## gas-phase dissociative electron attachment e⁻ + GaEt → Ga + C2H5⁻
PBE0-D3(BJ)//ωB97X-D3(BJ) results
remark: not checked against measurements
thermochemical threshold E_th(0 K): 2.71 eV

## diamond cubic Si, I_{Si} defect
HSE06 results
zero-phonon line for electron capture in charge state +2: 0.74 eV
relaxation energy for electron capture in charge state +2: 0.05 eV
E_em (radiative e⁻ capture, initial charge +2): 0.69 eV
photoluminescence linewidth at 300 K for recombination of a conduction-band electron with the defect in charge state +2: 0.11 eV

## amorphous-phase InGaZnO4, O atom (bonded to 1 In, 1 Ga and 1 Zn; to 2 In, 1 Ga and 1 Zn without the defect; 2.47 Å from the defect) at interstitial H (charge -1; as H on metal; nearest metals In at 1.9 Å, In at 2.2 Å, Ga at 2.6 Å, Ga at 2.6 Å and Zn at 2.8 Å)
HSE06 on r2SCAN geometries results
remark: such values missed their lab check; a learned potential made the glass; usually not the lowest form at this charge
nuclear quadrupole coupling constant C_Q of ¹⁷O: 4.26 MHz

## amorphous mixed oxide of indium, gallium and zinc in the atomic proportions 1:4:1, O atom (neighbours Ga at 1.79 Å (which has 4 O), Zn at 2.02 Å (4 O), In at 2.14 Å (5 O); H at 2.22 Å; 2.22 Å from the defect) at interstitial H (charge -1; as H on metal; nearest metals Ga at 1.5 Å, Zn at 1.7 Å, Ga at 2.9 Å, Ga at 3.3 Å and Ga at 3.4 Å)
HSE06 on r2SCAN geometries results
remark: such values missed their lab check; a learned potential made the glass; usually not the lowest form at this charge
nuclear quadrupole coupling constant C_Q of ¹⁷O: 5.69 MHz
asymmetry parameter η of the electric field gradient tensor: 0.34

## wurtzite GaN (space group P63mc), Pd migration by the interstitial mechanism, path: the lowest for long-range travel within one plane, charge 0
r2SCAN results
remark: it may have changed its form; not checked against measurements
diffusion barrier at -1.5% volume change under isotropic (hydrostatic) strain: 0.694 eV
diffusion barrier at -2% equibiaxial strain in the (001) plane: 0.560 eV
E_m under [100] uniaxial stress at +1% strain (most favourable orientation): 0.753 eV

## gaseous CrS2, name: chromium disulfide
ωB97M-V//ωB97X-D3(BJ) results
remark: spin-contaminated
S 3p contribution to the orbital occupied by the extra electron at the optimized anion geometry: 92 %
fraction of the excess-electron orbital not spanned by the occupied free-atom shells at the anion equilibrium geometry: 5 %
excess-electron orbital RMS radius (optimised anion): 2.3 Å

## TiN(001)/a-HfO2/TiN(001) stack with 5.2 extra O atoms per nm², N atom (bonded to 5 Ti at 2.12 to 2.18 Å and 1 La at 2.98 Å; bonded to the added La; in the electrode's outer plane) at La on Hf's site (2.9 Å into the amorphous HfO2 from the electrode's outer plane) in a stack
PBEsol ΔSCF on r2SCAN geometries results
remark: atoms' shifts narrowly missed their lab check; one small model of the interface; the stack has a lower, rebuilt form; includes a wider rearrangement of the stack; atoms move off their sites
binding energy of the nitrogen 1s core level from the Fermi energy, calibrated using one experimental line: 396.75 eV
N 1s core-level shift (CLS) referenced to the mean binding energy within the electrode in the absence of the defect: -0.75 eV
initial-state N 1s CLS vs. the mean electrode-interior line without the defect: -0.63 eV
N 1s CLS, final-state part (ref. electrode interior mean, no defect): -0.12 eV

## gas-phase dissociative ionization e⁻ + AlMe2(NEtMe) → AlMe2 + NEtMe⁺ (rearranged) + 2 e⁻
B2GP-PLYP-D3(BJ)//ωB97X-D3(BJ) results
remark: not checked against measurements
thermochemical threshold E_th(0 K): 9.22 eV

## gaseous CoO(OH)2⁺, triplet, rearranged, cation of: dihydroxooxocobalt
ωB97X-D3(BJ) results
zero point energy (ZPE): 0.818 eV
lowest normal-mode frequency (harmonic): 80 cm⁻¹
highest harmonic vibrational frequency: 3860 cm⁻¹

## aqueous conversion of [Ni(C2H4N4)(OH)(H2O)4]⁺ (octahedral, triplet, ligand bound by 1 ring N, protonated at ring N) to [Ni(C2H3N4)(H2O)5]⁺ (octahedral, triplet, ligand bound by 1 ring N), balanced by liquid water; ligand, in any protonation state: 3-amino-1,2,4-triazole
LC-ωPBE-D3(BJ)/SMD//B3LYP-D4 with no outer waters results
remark: not checked against measurements
standard Gibbs energy change at 25 °C: 1.8 kJ/mol

## amorphous mixed oxide of indium, gallium and zinc in the atomic proportions 4:2:3, O atom (bonded to 2 Ga and 2 Zn at 1.84 to 2.17 Å), pristine structure from quench run 1
LAK on r2SCAN geometries results
remark: such values missed their lab check; a learned potential made the glass
nuclear quadrupole coupling constant C_Q of ¹⁷O: -2.46 MHz

## polar orthorhombic (Pca21) HfO2 with Mg on 3.12% of the cation sites and compensating vacancies on 1.56% of the O sites, (001) film at +2% biaxial strain, one quasi-random Hf31MgO63 cell, single domain, axis 1 the long one and 3 along the polarization as counted from fluorite
PBEsol results
remark: not checked against measurements
piezoelectric tensor component e33: -1.87 C/m2
piezoelectric tensor component e31: -2.76 C/m2
piezoelectric tensor component e32: -1.74 C/m2
piezoelectric tensor component e15: -0.55 C/m2
piezoelectric tensor component e24: 0.45 C/m2

## amorphous mixed oxide of indium, gallium and zinc in the atomic proportions 3:2:1, H atom (of a hydroxyl; nearest O at 0.998 and 1.73 Å; its O has Ga at 2.15 Å (which has 6 O), In at 2.26 Å (5 O), In at 2.40 Å (5 O)) at interstitial H (charge -1; as a hydroxyl; nearest metals Ga at 2.4 Å, Zn at 2.6 Å, In at 2.7 Å, Ga at 2.8 Å and In at 2.9 Å)
HSE06 on r2SCAN geometries results
remark: such values missed their lab check, which had only other elements; a learned potential made the glass; it may ionize in a larger cell; metals trap two of the electrons, and in HSE06 such forms are almost never as stable as charge +1
²H quadrupole coupling constant C_Q: 0.200 MHz
asymmetry parameter η of the electric field gradient tensor: 0.01

## m-HfO2, Mg_{Hf} defect, N_defect = 1e20 cm^-3, charge state -2, free-carrier scattering omitted
HSE06 (partly with r2SCAN force constants) + T-matrix and Boltzmann transport results
remark: the same calculation in r2SCAN missed its lab check on dopants that give free carriers; the defect's scattering is probably a little low; the host's anharmonic force constants fit less well than usual
⟨τ_ph-def⁻¹⟩ at 1.5 THz (IFC perturbation only): 7.9 ns⁻¹
⟨τ_ph-def⁻¹⟩ at 2 THz (IFC perturbation only): 79 ns⁻¹
⟨τ_ph-def⁻¹⟩ at 3 THz (IFC perturbation only): 84 ns⁻¹
⟨τ_ph-def⁻¹⟩ at 4 THz (IFC perturbation only): 62 ns⁻¹
⟨τ_ph-def⁻¹⟩ at 6 THz (IFC perturbation only): 80 ns⁻¹
⟨τ_ph-def⁻¹⟩ at 8 THz (IFC perturbation only): 74 ns⁻¹

## gaseous TaF2, name: tantalum difluoride
ωB97M-V//ωB97X-D3(BJ) results
remark: not checked against measurements; a ground state's spin is unsure
vertical ionisation energy (VIE): 8.45 eV
adiabatic ionisation energy: 7.99 eV
vertical electron affinity (VEA): 1.51 eV
adiabatic electron affinity: 1.52 eV
E(neutral) − E(anion) at the anion's equilibrium geometry: 1.57 eV

## splitting of surface-bound N2H4 into 2 surface-bound NH2 fragments on molybdenum(110) with a pre-existing fluorine coverage of 10.7 atoms per nm², periodic surface cell of 1.12 square nanometres
rev-vdW-DF2 results
remark: the layer has a lower arrangement that the search missed
breaking N–N bond length in the transition state: 1.93 Å
ν_imag of the transition state (magnitude, slab frozen): 489 cm⁻¹
net Bader charge on the adsorbate in the activated complex: -0.11 e
ZPE(TS) − ZPE(reactant state): -0.14 eV

## amorphous Si3N4 film surface with NH2 and NH site densities of 4.3 and 4.3 nm⁻², respectively, reaction N-H* + Hf(MeCp)2Me(OMe) → N-Hf(MeCp)2Me* + MeOH (Hf(MeCp)2Me(OMe) = methoxo(methyl)bis(methylcyclopentadienyl)hafnium) at a full inhibitor layer of acetylacetone (enol) (bound by Hacac + NH2* → C5H7O2* + NH3; 3.4 per nm²), 1.16 nm² slab cell, gas phase at 10 Pa
transition-state theory on rev-vdW-DF2//r2SCAN+rVV10 results
remark: not checked against measurements; from a constrained structure, not a true saddle; its edge-sharing tetrahedra may be unusually reactive; one patch of a glass that a learned potential made; the final products' energy is unknown; the slab has a lower form; with estimated vibrations
log10(net TOF / s⁻¹) at 150 °C, without competing reactions: -99.6
log10(net TOF / s⁻¹) at 250 °C, without competing reactions: -81.6
log10(net TOF / s⁻¹) at 350 °C, without competing reactions: -69.3

## non-crystalline In-Zn oxide of metal composition In:Zn = 2:1, O atom (bonded to 2 In and 1 Zn; to 3 In and 1 Zn without the defect; 3.00 Å from the defect) at an O vacancy holding one H (charge +1; as H on metal; the missing O was bonded to 3 In and 1 Zn; nearest metals Zn at 1.8 Å, In at 2.1 Å, In at 2.3 Å, In at 2.6 Å and In at 3.4 Å)
HSE06 on r2SCAN geometries results
remark: such values missed their lab check; a learned potential made the glass; the sign means little, as η is near 1
nuclear quadrupole coupling constant C_Q of ¹⁷O: 1.31 MHz

## surface reaction N2H4* → NH2NH* + H* over Ru(0001) in the presence of 1.9 adsorbed acac groups per nm², 1.59 nm² cell, acac: acetylacetonate
RPBE//rev-vdW-DF2 results
remark: the barrier may be far too high, as the path may not begin at the reactant's lowest pose
E_TS − E_IS, with the adsorbed reactant as initial state: 1.66 eV
E_a of the reverse step, with the products adsorbed apart as the reference: 1.33 eV

## non-crystalline In-Zn oxide of metal composition In:Zn = 1:2, In atom (bonded to 6 O; 2.98 Å from the defect) at interstitial H (charge -1; as a hydroxyl; nearest metals In at 2.6 Å, Zn at 2.7 Å, In at 2.8 Å, Zn at 2.8 Å and Zn at 2.9 Å)
r2SCAN results
remark: not checked against measurements; a learned potential made the glass; metals trap two of the electrons, and in HSE06 such forms are almost never as stable as charge +1; includes a lasting rearrangement of the glass; without the cell's charged background, about 0.2 eV higher per unit of positive charge; with the core hole its sign may differ
initial-state chemical shift of the In 1s binding energy from its mean in the defect-free film: 0.03 eV
ΔE_B(In 1s, initial state) with respect to the same site in the defect-free cell: -0.01 eV

## monoclinic P21/c ZrO2 with 6.25% cation-site In doping and 1.56% of O sites vacant for charge compensation, film constrained in plane to the (001) net of the polar phase, biaxially strained by +2%, own lowest-energy orientation, alloy modeled by one Zr30In2O63 SQS
LDA results
remark: not checked against measurements
average clamped static dielectric constant: 19.0
out-of-plane static dielectric constant at constant strain, long and twofold axes lying in the film plane: 21.4
mean optical dielectric constant: 5.21
smallest principal static relative permittivity, strain-clamped: 16.0
intermediate principal static dielectric constant (strain-clamped): 19.5
largest principal low-frequency dielectric constant, clamped (fixed strain): 21.5

## W_Mo–V_Te complex in free-standing monolayer 2H-MoTe2
dielectric-dependent range-separated hybrid r2SCAN results
q at E_F = E_VBM + E_g/2: 0.00 e
maximum stable defect charge q_max: 0.00 e
lower limit of the stable charge-state range: -1 e

## wurtzite BeO (space group P63mc), In on Be's site, charge +1, no free-carrier scattering, 1e20 defects/cm³, averaged over directions
PBEsol (partly with r2SCAN force constants) + T-matrix and Boltzmann transport results
remark: the same calculation in r2SCAN missed its lab check on dopants that give free carriers; the defect's scattering is probably a little low; from a small supercell, whose images affect the defect strongly
phonon thermal conductivity degradation (T = 300 K): 58 %
extra thermal resistivity at T = 300 K: 3.7 m K/kW

## gas-phase dissociative ionization e⁻ + GeCl3(NHMe) → GeCl3 + NHMe⁺ (rearranged) + 2 e⁻
ωB97M-V//ωB97X-D3(BJ) results
remark: not checked against measurements
thermochemical threshold E_th(0 K): 9.23 eV

## bare α-quartz SiO2(0001), closed by siloxane bridges, reaction Hf(NEtMe)4 → Hf(NEtMe)3* + NEtMe* (dissociative adsorption), 1.44 nm² cell
rev-vdW-DF2//r2SCAN+rVV10 results
remark: not checked against measurements; may be largely strain
reaction energy with the separated reactants as the zero of energy, to the product: 2.40 eV

## clean monoclinic ZrO2(-111), ordered monolayer of the thiol C4H10S (R-SH → RS* + H*, R = butyl, H* on a surface anion)
r2SCAN+rVV10 on rev-vdW-DF2 geometries results
remark: not checked against measurements; a small difference, which magnifies errors; at one density or more, protons moved, so the layer isn't quite the equation's product
incremental reaction energy per added molecule (2.25 → 4.51 nm⁻², negative if exothermic): -1.0 eV

## gas-phase negative ion formation via e⁻ + RuCl2Br2 → RuClBr2 + Cl⁻
ωB97M-V//ωB97X-D3(BJ) results
remark: not checked against measurements
thermochemical threshold E_th(0 K): -1.16 eV

## CH3I* on Co/Si-terminated CoSi(100)
optB88-vdW//rev-vdW-DF2 results
remark: the same calculation in rev-vdW-DF2 missed its lab check on binding energies
harmonic Gibbs free energy of adsorption at 10 Pa and 200 °C: 0.09 eV
harmonic Gibbs free energy of adsorption at 10 Pa and 300 °C: 0.31 eV
harmonic Gibbs free energy of adsorption at 10 Pa and 400 °C: 0.53 eV

## non-crystalline In-Zn oxide of metal composition In:Zn = 1:3, O atom (neighbours Zn at 1.96 Å (which has 4 O), Zn at 2.01 Å (4 O), Zn at 2.12 Å (5 O), In at 2.21 Å (6 O); H at 2.19 Å; 2.19 Å from the defect) at interstitial H (charge 0; as H on metal; nearest metals Zn at 1.9 Å, Zn at 2.2 Å, Zn at 2.7 Å, Zn at 2.7 Å and Zn at 2.9 Å)
r2SCAN results
remark: a learned potential made the glass; this form is never the stable one in HSE06
s-orbital spin population in the atom's PAW sphere: 0.007 electrons
p-projected spin density integrated over the atomic PAW sphere: 0.132 electrons

## AlHI(ads) → AlI(ads) + H(ads) on Al-terminated Al3Ta(110)
harmonic transition-state theory on RPBE//rev-vdW-DF2 results
log10 of the forward rate coefficient in s⁻¹ at 200 °C: 6.5
log10 of the forward rate coefficient in s⁻¹ at 300 °C: 7.7
log10 of the forward rate coefficient in s⁻¹ at 400 °C: 8.6

## wurtzite-type AlN with gadolinium substituted on 16.7% of the cation sites, zero pressure, one Al40Gd8N48 SQS
r2SCAN+rVV10 results
density: 4.521 g/cm3
effective polar optical phonon frequency in the plane normal to c: 589 cm⁻¹
effective polar phonon frequency along c: 519 cm⁻¹

## Al_Ni at the asymmetric Σ75 (3 -4 0)/(2 -11 10) GB (θ = 52.2°) in CsCl-structured NiAl, lowest-energy configuration found, 6.5 antisites/nm²
LAK + Landauer transport results
remark: the same calculation in r2SCAN missed its lab check on pure metals' clean boundaries; may depend on the cell's size; may not be converged
specific resistance: 1.03 fΩ m²
average reflection probability R for electrons incident from the (3 -4 0) grain: 51.1 %
average reflection probability R for electrons incident from the (2 -11 10) grain: 51.6 %
Landauer conductance per unit area: 0.5008 ×10¹⁵ S/m²